Compound & Symmetry & Theory & Volume per atom [Å^3/atom] \\
\hline
Mo$_{4}$Nb$_{2}$W & Fmm2 & PET-OMat-S (machine-learned potential) & 16 \\